{"formula": "InZnLiF₆", "sg": "P4₂nm", "xc": "DFT-r2SCAN", "avg. Bader charge (Li) [e]": 0.93, "avg. Bader charge (Zn) [e]": 1.53, "avg. Bader charge (In) [e]": 2.20, "avg. Bader charge (F) [e]": -0.78}
{"formula": "C9H7BrN2O4", "sg": "P21", "xc": "r2SCAN+rVV10", "bulk modulus K [GPa]": 13}
{"formula": "PtCdF₆", "sg": "P3̄1c", "xc": "r2SCAN + SOC", "spin-splitting energy ΔE (VB) [meV]": 0.00, "valence-band spin-splitting coefficient α [eV Å]": 0.00, "CB spin splitting [meV]": 0.00, "conduction-band spin-splitting coefficient α [eV Å]": 0.00}
{"formula": "InFeTa₆", "sg": "Pm3̄", "xc": "DFT-r2SCAN", "dNN(Ta–Ta) [Å]": 2.53, "Ta–Fe nearest-neighbor distance [Å]": 2.89, "Ta–In nearest-neighbor distance [Å]": 2.92}